Computed values

1. NiZrO3 (nickel zirconium oxide) in R-3, no. 148, +1.5% biaxial strain parallel to (10-10): rigid-ion Morse (force field) minimum optical phonon frequency ω_min at the Γ point (imaginary modes negative) 136.2 cm^-1